Simulation summary

LDA+SOC gives In (space group Pm-3m) a N(E) within ~0.2 eV of EF of 0.535 states/eV per atom and a ⟨vF⟩ of 13.37 10⁵ m/s. GGA-PBEsol gives K4BiVCl12 (space group R-3m) a lattice parameter along the a axis of 7.044 angstrom, a c-axis length of 34.22 angstrom, a mass per unit volume of 2.851 g/cc and an average distance from each atom to its closest neighbor of 2.661 angstrom. GGA-PBE gives Pt (space group Fm-3m) (remark: doubtful) a N(E) within ~0.4 eV of EF of 1.563 states/eV per atom. GGA-PBE gives Zr5SiN8 (space group I-4) a computed Eg (direct) of 1.574 eV. GGA-PBE predicts that MoIrO6 (space group P4/mmm) (at 5 gigapascals) has a V/N of 13.4 Å^3/atom. r2SCAN+rVV10 predicts that a 2D slab of NbWS2Se2 (in-plane εxx = εyy = +1.5%) has an electron work function of 5.86 eV. GGA-PBE predicts that ordered PbCdS0.5Se1.5 (space group Pm) has a ΔHf of -0.51 eV/atom. GGA-PBEsol predicts that MgMnSSe (space group R3m) (remark: not the ground state) has an average electron effective mass of 0.61 m₀. PBE+D3(BJ) predicts that MgZnGe2O6 (space group R3) (remark: doubtful: it includes the strain energy of another functional's geometry) has a ΔHf of -1.85 eV/atom. GGA-PBEsol gives ordered CoNi3Si1.5Ge0.5 (space group P3m1) (at 5 gigapascals) a lattice parameter along the a axis of 3.862 angstrom, a c-axis length of 9.770 angstrom, a mass per unit volume of 8.249 g/cc, an average distance from each atom to its closest neighbor of 2.294 angstrom, a shortest Si nearest-neighbour distance of 2.232 angstrom and a maximum distance from Si to its first-shell neighbors of 2.570 angstrom. r²SCAN gives ScZn3B (space group Pm-3m) (remark: doubtful) a V/N of 14.6 Å^3/atom. GGA-PBEsol predicts that HfSiC2 (space group R3m) has a softest optical mode frequency at q = 0 (negative if unstable) of 125.4 cm⁻¹.